Computed values

## aqueous [MoO(SO4)(OH)(H2O)3] complex, octahedral, doublet, ligand bound by 1 sulfuryl O; ligand, in any protonation state: sulfate
B3LYP-D4/C-PCM with 12 explicit outer waters results
mean bond length from Mo to the ligand's sulfuryl O: 2.031 Å
mean bond length from Mo to oxo: 1.677 Å
mean bond length from Mo to hydroxide: 1.916 Å
mean bond length from Mo to water: 2.186 Å
number of hydrogen bonds donated to the outer waters: 5
number of hydrogen bonds accepted from the outer waters: 5